First-principles data

When Mo at the (11-24)[1-100] symmetric tilt grain boundary in hcp Ru (substituting for Ru 1.8 Å from the boundary plane, one solute atom per 0.65 nm²) is calculated with r²SCAN (remark: this method missed its lab check), the dopant or impurity segregation energy, bulk Ru substitutional site as zero (negative if trapped) is -0.16 eV.
When Al at the coincidence interface of Ru(0001) with β-Si$_3$N$_4$(0001) (one impurity atom per 1.58 nm², near-coincidence match of 25:3 surface cells, in-plane rotation 30°, misfit accommodated by straining Si$_3$N$_4$ 2.6% and 2.6%) is calculated with PBEsol (remark: not checked against measurements; an idealized interface, with no sites tried inside the Si3N4), the segregation energy at the most stable site, relative to a substitutional site in bulk Ru (negative = favorable segregation) is -0.93 eV.